Calculated properties

Task: estimate the r2SCAN result for a (001)-oriented film of GaNiO3 (about 9 Å thick ({0001} on the underlying hexagonal axes), with Sc for the outermost Ga).
Answer: E_vac − E_VBM 6.57 eV

Q: What does r2SCAN+D3(BJ) give for the RhLiRb2H6 (11-20) surface (space group #164) (11.8 Å film)?
A: The E_surf is 0.46 J/m^2.

Q: What does PBEsol give for the (100) surface of Fe3S (space group I-4) (8.9 Å film)?
A: The work function Φ is 4.48 eV.

Q: What does mBEEF give for a neutral Ca antisite on the Pt site in PtMg2Ca (space group #62) (32-atom cell, from the pure elements) (remark: doubtful: it includes the strain energy of another functional's geometry)?
A: The energy of formation is 4.70 eV.

Q: What does PET-OMAD-S (machine-learned potential) give for Cu2AgPd3 (space group #164)?
A: The V/N is 13.9 Å³ per atom.

Task: estimate the r2SCAN result for a neutral C monovacancy in TaZr2C2 (space group #15) (30-atom cell).
Answer: electronic density of states near the Fermi level (within about 0.4 eV) 0.409 states/eV per atom

Q: What does r2SCAN+SOC give for the RhIr2 (001) surface (space group #71) (12.1 Å film)?
A: The work function Φ is 4.81 eV.

Q: What does r2SCAN+D3(BJ) give for Sn2TaZrS8 (space group #10)?
A: The electronic density of states near the Fermi level (within about 0.4 eV) is 0.235 states/eV per atom.

Q: What does PBEsol give for the Gd2B3C2 (010) surface (space group #65) (6.8 Å film)?
A: The mean NN distance is 1.767 Å, the slab thickness d between the centres of the outermost atoms is 5.765 Å and the shortest interatomic contact is 1.436 Å.

Task: estimate the HSE06 result for the Al2InP2Sb (100) surface (space group #119) (4.1 Å film).
Answer: mean NN distance 2.391 Å, slab thickness d between the centres of the outermost atoms 4.759 Å and shortest interatomic contact 2.288 Å

Q: What does mBEEF give for Bi2CaO4 (space group #166)?
A: The average electron effective mass is 1.65 m0.

Task: estimate the r2SCAN result for a vanadium-for-Si substitution in tetragonal SiS2 (1 in 8).
Answer: total magnetization of the cell 1 Bohr magnetons and highest spin magnetic moment among all atomic sites 0.982 Bohr magnetons

Q: What does r2SCAN give for a Ga-for-Co substitution (site 2 of 2) in Co2Fe4Mn (space group #42) (25% Ga) (remark: doubtful)?
A: The electronic density of states near the Fermi level (within about 0.4 eV) is 0.663 states/eV per atom, the spin polarization near E_F is -34.04 %, the total magnetization of the cell is 26.29 Bohr magnetons and the highest spin magnetic moment among all atomic sites is 3.268 Bohr magnetons.

Task: estimate the r2SCAN result for PdLa3 (space group #62).
Answer: unit cell dimension a 7.338 Å, lattice parameter b 10.39 Å, unit cell dimension c 6.773 Å, density 6.731 g/cc, mean NN distance 2.989 Å and shortest interatomic contact 2.983 Å

Q: What does PBEsol+DMFT give for a Nb-for-Pb substitution in PtPbNi2O6 (space group #146) (1 in 4)?
A: The maximum dynamically screened moment of a d shell in the paramagnetic state is 1.846 Bohr magnetons and the maximum instantaneous local moment of a d shell is 1.897 Bohr magnetons.

Q: What does HSE06+D3(BJ) give for SbSe2 (space group #164)?
A: The electronic density of states near the Fermi level (within about 0.2 eV) is 0.459 states/eV per atom and the mean Fermi velocity ⟨v_F⟩ is 5.465 10⁵ m/s.

Q: What does rev-vdW-DF2 give for a two-dimensional structure of ordered HfS1.5Te0.5 (space group #6) (1 layer)?
A: The computed bandgap is 0.00 eV.

Task: estimate the PBEsol result for the (010) surface of Ba2ThCu2Se5 (space group C2/m) (4.2 Å film).
Answer: computed bandgap 1.73 eV

Task: estimate the PBEsol result for the ThCl4 (001) surface (space group #88) (12.8 Å film).
Answer: computed E_g (direct) 3.824 eV

Q: What does PBEsol give for ordered BeZn0.5Hg0.5S2 (space group #6)?
A: The density is 4.831 g/cc, the mean NN distance is 2.169 Å, the unit cell dimension a is 5.230 Å, the lattice parameter b is 3.638 Å, the unit cell dimension c is 7.446 Å and the lattice angle β of the conventional cell is 90.08 degrees.

Task: estimate the PBEsol+D3 result for Cd2Zn3Se2Te3 (space group Cm).
Answer: hole effective mass (harmonic mean over directions) 0.176 m0

Q: What does PBEsol give for a neutral As interstitial in Al2Ga5As5Sb2 (space group #1) (28-atom cell, from the pure elements)?
A: The energy of formation is 2.53 eV.

Task: estimate the SevenNet-l3i5 (machine-learned potential) result for Sc2LuMg3N3O3 (space group #12).
Answer: V/N 11.2 Å³ per atom

Q: What does PBEsol give for GaAuCa (space group #12)?
A: The Debye temperature (elastic) is 221.9 K.

Q: What does r2SCAN give for an As-for-Ge substitution (site 3 of 3) in triclinic CaGe2O5 (1 in 8)?
A: The unit cell dimension a is 5.383 Å, the lattice parameter b is 5.578 Å, the unit cell dimension c is 6.899 Å, the mean dopant–neighbour distance over the 4 closest atoms is 1.811 Å and the per-atom volume change ΔV/V_0 is 0.068 %.

Q: What does SCAN+rVV10 give for a (001)-oriented film of NiPd4 (about 9 Å thick ({100} on the underlying cubic axes), with Li for the outermost Pd)?
A: The electronic density of states near the Fermi level (within about 0.2 eV) is 0.512 states/eV per atom, the spin polarization near E_F is -33.20 % and the highest spin magnetic moment among all atomic sites is 0.931 Bohr magnetons.

Task: estimate the BEEF-vdW result for a neutral He interstitial in Zr4PN2 (space group #63) (28-atom cell, from the pure elements) (remark: doubtful: it includes the strain energy of another functional's geometry).
Answer: energy of formation 3.13 eV

Q: What does PBEsol give for a Pd-for-Pt substitution (site 2 of 3) in Cu3Pt5 (space group #166) (20% Pd)?
A: The electronic density of states near the Fermi level (within about 0.4 eV) is 0.727 states/eV per atom.

Q: What does r2SCAN+D3(BJ)-ATM give for a Bi-for-Ti substitution in anatase (TiO2) (1 in 10)?
A: The substitutional energy is 8.29 eV.

Q: What does LDA give for Tl substituting for In in K2NaInBr4 (space group P2/m) (1 in 4) (remark: doubtful: it includes the strain energy of another functional's geometry)?
A: The substitutional energy is -0.37 eV.

Task: estimate the PBEsol result for CrMn3Ni2 (space group Amm2).
Answer: V/N 10.4 Å³ per atom

Task: estimate the HSE06 result for InScYN3 (space group #129).
Answer: V/N 12.9 Å³ per atom